Q: What does HSE06 ΔSCF on r²SCAN+rVV10 geometries give for a surface Ga atom (bonded to 3 N, and to C of the adsorbate; 0.1 Å below the adsorbate-free surface's top heavy atom) beside intact adsorbed hexafluoroacetylacetone (enol) on bare (101̄0) face of GaN (at a coverage of 1.01/nm²) (remark: its lab check passed, but had no case like this; at best metastable, as a reacted form is lower)?
A: The Ga 2p3/2 BE shift from the substrate signal is 0.74 eV.

Q: What does r²SCAN ΔSCF on r²SCAN+rVV10 geometries give for a surface Ga atom (bonded to 3 As, and to C of the adsorbate; 0.3 Å below the adsorbate-free surface's top heavy atom) beside intact adsorbed MgCp2 on bare (110) face of GaAs (at a coverage of 0.74/nm²) (remark: its lab check passed, but had no case like this; partly dissociated, with a bond stretched by over 18%)?
A: The Ga 2p3/2 BE shift from the substrate signal is -0.07 eV, the initial-state part of BE(Ga 2p3/2) − BE(substrate Ga 2p3/2) is -0.28 eV and the final-state contribution to the Ga 2p3/2 core-level shift relative to the substrate peak is 0.21 eV.

Task: estimate the PBEsol ΔSCF on r²SCAN+rVV10 geometries result for a Ga atom (in CH3Ga; bonded to C, and to 4 O of the surface) of the adsorbed product of the step O-H* + O-GaMe2* → (O)2GaMe* + CH4 (earlier: GaMe3 binds at O-H and loses Me as CH4) on hydroxylated β-Ga₂O₃(010) (5.8 terminal OH/nm², 5.8 bridging OH/nm²) (at a coverage of 0.73/nm²) (remark: not checked against measurements; the product may have lower forms).
Answer: Ga 2p3/2 core-level shift (CLS) from gallium coordinated to 3 C in an isolated GaMe3 molecule -1.13 eV

Q: What does r²SCAN ΔSCF on r²SCAN+rVV10 geometries give for a surface Ga atom (bonded to 4 O, and to N of the adsorbate; 0.9 Å below the adsorbate-free surface's top heavy atom) beside the adsorbed product of the step O-W(NtBu)2(NMe2)* + H2O → O-W(NtBu)2(OH)* + HNMe2 (earlier: W(NtBu)2(NMe2)2 binds at O-H and loses NMe2 as HNMe2) on am-InGaZnO₄ with a surface OH concentration of 6.9 per nm² (at a coverage of 0.86/nm²) (remark: its lab check passed, but had no case like this; one small patch, and a learned potential made the glass; the surface is metastable, as it has a lower form; the product may have lower forms)?
A: The Ga 2p3/2 BE shift from the substrate signal is 0.06 eV, the initial-state part of BE(Ga 2p3/2) − BE(substrate Ga 2p3/2) is -0.08 eV and the final-state contribution to the Ga 2p3/2 core-level shift relative to the substrate peak is 0.14 eV.